Compound	Symmetry	System	Functional	Remark	Mean density of states in a window of roughly ±0.4 eV centred on EF [states/eV per atom]
TaWMoP3	Cm, monoclinic	C on the P site (C_{P}) (next to 1 Mo, 3 Ta and 2 W), 11.1% C doping	PBE	-	0.410
Pd5PtGa2	I4/mmm, tetragonal	-	vdW-DF-C09	doubtful	0.737